{"formula": "Cs(NH3)2Cl", "sg": "C2/c", "xc": "r2SCAN+rVV10", "nearest neighbours (N–H) [Å]": 1.02, "nearest neighbours (H–Cl) [Å]": 2.47, "nearest neighbours (Cs–N) [Å]": 3.28}